{"formula": "PdK2P2S6", "sg": "Pnma", "xc": "r2SCAN+rVV10 shifted to the HSE06 gap", "RI at 589 nm (along a)": 2.26, "refractive index nb at 589 nm": 2.46, "index of refraction for c-polarized light (589 nm)": 2.55}
{"formula": "ZnLi2N2H2", "sg": "Pbcn", "xc": "DFT-r2SCAN", "V/N [Å3/atom]": 8.5}
{"formula": "GaAuCu2", "sg": "P4/mmm", "xc": "DFT-r2SCAN", "ΔEf [eV/atom]": -0.09}
{"formula": "InZrHf6", "sg": "Amm2", "xc": "DFT-r2SCAN", "Hf 5d orbital occupancy per atom": 3.0, "barycentre of the filled part of the Hf 5d band referenced to the Fermi energy [eV]": -1.51, "Zr 4d orbital occupancy per atom": 3.1, "barycentre of the filled part of the Zr 4d band referenced to the Fermi energy [eV]": -1.44, "In 5s orbital occupancy per atom": 1.1, "barycentre of the filled part of the In 5s band referenced to the Fermi energy [eV]": -6.32}